First-principles data

tetragonal EuCoGe₃ in No. 107 by r2SCAN -> size of the Co NMR quadrupolar coupling CQ 14.3 MHz, maximum cobalt nuclear quadrupole resonance (NQR) frequency 3.07 MHz
triclinic Cs₄Pd(PO₄)₂ in No. 2 by r2SCAN -> calculated Eg 2.4 eV
rhombohedral Ba₂PbB₆O₁₂ in No. 148 by r2SCAN -> me* in the ab plane 1.5 m_e, electron effective mass along c 1.3 m_e
Rb2NaCrOF5 in Fmm2 by r²SCAN+U -> density-of-states mass of conduction electrons 4.7 m_e, effective density of states in the conduction band at 300 K 2.6e+20 cm⁻³, separation between the lowest conduction band and the next one of the same spin 1.72 eV, ΔE from CBM to opposite-spin CBM 1.75 eV, hole eff. mass 10 m_e, hole density-of-states effective mass 6.5 m_e